Simulation summary

## the reaction BN(C(CH3)(NCH3))(CH3)* → Me-amd* + B* on Rh(111), Me-amd: N,N'-dimethylacetamidinate
rev-vdW-DF2 results
remark: this method missed its lab check
forward activation barrier from the adsorbed reactant: 1.44 eV

## TiO2 in the rutile structure with Si occupying 1 of the Ti sites in 8 formula units, pseudomorphic (101) layer on RuO2, P-1 symmetry
LDA results
remark: not checked against measurements
energy of the strained cell relative to the stress-free cell: 3.6 meV per formula unit
mean in-plane stress (positive for tension): -1.4 GPa
in-plane lattice-mismatch strain via basal parameter a (negative if compressive): -1.69 %
c-parameter misfit strain imposed on the film plane (+ tensile, − compressive): 6.31 %

## Ce-doped tetragonal Hf0.5Zr0.5O2 (P42/nmc) with 6.25% of the cation sites substituted, Hf15Zr15Ce2O64 SQS supercell, one configuration, matched to the polar phase's (111) plane at +3% biaxial strain, own lowest-energy orientation
r²SCAN results
remark: the same calculation in r2SCAN+rVV10 missed its lab check; the tetragonal cell is distorted, and is tetragonal only on average
εr^S (static, mean): 27.5
static permittivity normal to the film at fixed strain, with its fourfold axis at about 55° to the film's normal: 25.3
smallest eigenvalue of the static εr tensor at zero strain change: 20.5
second-largest principal static permittivity at constant strain: 29.6
largest principal static dielectric constant at fixed strain: 32.3

## free pair of neutral titanium and lanthanum atoms, lowest unrestricted SCF solution located
scalar-relativistic r2SCAN results
remark: spin-contaminated, so the true ground state's may differ
net unpaired electron count at an internuclear distance of 0.45 Å: 3
net unpaired electron count at an internuclear distance of 2.2 Å: 3

## a free-standing (011) film of 8 cation layers cut from polar orthorhombic (Pca21) HfO2, polar axis c, with 1 × (O replaced by NH) on each face per 37 Å² cell
r2SCAN+rVV10 results
remark: not checked against measurements; it may have no barrier to the lower form; only metastable
⟨q_Bader⟩ of cations in cation layer 7 (numbered from the surface that P points to): 2.62 e
⟨q_Bader⟩ of cations in cation layer 8 (numbered from the surface that P points to): 2.57 e

## a free-standing (110) film of 12 cation layers cut from polar orthorhombic (Pca21) ZrO2, polar axis c, bare
LDA on r2SCAN+rVV10 geometries results
remark: not checked against measurements
γ_surf (mean of both faces): 1.73 J m⁻²
energy measured from that of the bulk P21/c monoclinic structure: 373.8 meV per cation
parent bulk phase energy with the monoclinic (P21/c) bulk set to zero: 40.1 meV per cation
absolute value of the vacuum-level discontinuity across the film: 0.01 eV

## wurtzite GaN (space group P6_3mc, #186), F_N-F_N, charge 0, atom: F with 2 Ga at 1.91 to 2.05 Å and 1 F at 2.46 Å, part of the defect
HSE06 ΔSCF on r2SCAN geometries results
remark: such values missed their lab check, which had only other elements
F 1s BE shift referenced to the fluorine-on-nitrogen defect with charge +2: -2.35 eV

## model SiOCH: methylated a-SiO2, 2.8 Si-CH3 nm⁻², 1.4 OH nm⁻², reaction Ru(PhEt)(Et-chd) → Ru(PhEt)* + Et-chd (Ru(PhEt)(Et-chd) = (1-ethyl-1,4-cyclohexadiene)(ethylbenzene)ruthenium) at a full inhibitor layer of (dimethylamino)trimethylsilane (bound by SiMe3(NMe2) + H* → SiC3H9* + C2H7N; 0.7 per nm²), 1.45 nm² of surface per supercell
ωB97M-V//r2SCAN+rVV10 results
remark: not checked against measurements; one patch of a glass that a learned potential made; the slab may have a lower form
reaction energy from the separated reactants to the separated products: 3.02 eV